Simulation summary

Formula & Space group & Functional & Remark & Magnetization M [μB/atom] \\
\hline
TlSrF5 & P4/mmm & DFT-r2SCAN & - & 0.00 \\
copper nickel oxide Cu$_5$Ni$_2$O$_8$ & Immm & DFT-r2SCAN & - & 0.06 \\
brownmillerite Sr$_2$CoGaO$_5$ & Pnma & r²SCAN+U & - & 0.00 \\
Mg3Cd4Pb5 & P4/mmm & DFT-r2SCAN & - & 0.00 \\
potassium copper nickel oxide KCuNiO$_3$ & C2/c & DFT-r2SCAN & - & 0.00 \\
actinium copper germanide AcCuGe & P6$_3$/mmc & DFT-r2SCAN & - & 0.00 \\
silver molybdenum oxide Ag$_6$Mo$_{10}$O$_{33}$ & P$\bar{1}$ & r²SCAN+rVV10 & - & 0.00 \\
cesium molybdenum fluoride Cs$_3$MoF$_6$ & R$\bar{3}$m & DFT-PBE & - & 0.30 \\
NdMnCoSiC & C2/m & DFT-r2SCAN & 4f moments left out & 0.00 \\
Sc$_3$TiCo$_2$ intermetallic & Fd$\bar{3}$m & DFT-r2SCAN & - & 0.00 \\
CdNiTeO$_6$ & R3 & r²SCAN+U & - & 0.00 \\
Ti$_2$NiAl$_3$ intermetallic & P6$_3$/mmc & DFT-PBE & - & 0.26 \\
CeTa2O6 & C2/m & DFT-PBE & - & 0.10 \\
nickel manganese sulfide NiMnS$_4$ & P2$_1$/c & DFT-r2SCAN & the magnetic order is undecided & 0.50 \\
Sc$_2$ZnIn intermetallic & Fm$\bar{3}$m & DFT-r2SCAN & the magnetic order is undecided & 0.04 \\
tantalum tungsten carbide TaWC$_2$ & R$\bar{3}$m & r²SCAN+rVV10 & - & 0.00 \\
LaRuAsO & P4/nmm & DFT-PBE & - & 0.00 \\
rubidium phosphide Rb$_2$P$_3$ & Fmmm & DFT-r2SCAN & - & 0.00 \\
barium ruthenium oxide BaRu$_2$O$_6$ & P$\bar{3}$1m & DFT-HSE06 & - & 0.00 \\
AuSnF8 & Cm & DFT-PBE & - & 0.00 \\
sodium tin oxide Na$_2$SnO$_2$ & P2$_1$2$_1$2$_1$ & DFT-r2SCAN & - & 0.00 \\
RbIrTcF6 & F-43m & DFT-r2SCAN & - & 0.00 \\
BiGeF5 & P21 & DFT-PBE & - & 0.00 \\
hollandite KV$_4$O$_8$ & - & DFT-r2SCAN & - & 0.38 \\
iron titanium oxide FeTi$_2$O$_5$ & Cmcm & DFT-r2SCAN & - & 0.00 \\
Cs$_2$Cu$_4$ClF$_{11}$ & P2$_1$ & DFT-r2SCAN & - & 0.00 \\
calcium chromium nitride CaCrN$_2$ & P4/nmm & DFT-PBE & - & 0.00 \\
YMg$_2$NiAl$_2$ intermetallic & Cmcm & DFT-PBE & - & 0.00 \\
Lu$_3$NiAl$_5$ intermetallic & P$\bar{6}$2m & DFT-r2SCAN & - & 0.00 \\
MnPt(CN)$_2$ & Cmcm & DFT-r2SCAN & - & 0.00 \\
Lu12Ni5Pd2 & Imm2 & DFT-r2SCAN & - & 0.18 \\
scandium antimonide Sc$_2$Sb & P4/nmm & r²SCAN+rVV10 & the magnetic order is undecided & 0.13 \\